Calculated properties

- PdAu2Zn (space group I-4m2): MACE-MPA-0 (machine-learned potential) heat of formation -0.26 eV atom⁻¹
- KNaH4N2 (space group Pm): PBEsol+D3(BJ) ⟨ε∞⟩ 2.766, n∞ (orientational average) 1.663
- InGa4As2Sb3 (space group R3m): r²SCAN average volume per atom 27.5 Å³/atom
- MgCd3OTe3 (space group Pm): HSE06 heat of formation -0.72 eV atom⁻¹
- Sc2ZnAl (space group P4/mmm), +3% (110) biaxial strain, out-of-plane dimension fixed: PET-OMAD-S (machine-learned potential) lowest zone-centre optic mode frequency (negative when imaginary) 143.4 cm⁻¹
- Hf3NbCN3 (space group I4mm): PET-OMat-S (machine-learned potential) heat of formation -1.46 eV atom⁻¹
- GaVO4 (gallium vanadate) (space group I41/amd), in the ScVO4 lattice: GGA-PBEsol (remark: without LO-TO splitting) ω_max(Γ) 829 cm⁻¹
- LiAg3TiS4 (space group P-43m): MS-B86bl electron effective mass m* 1.96 m₀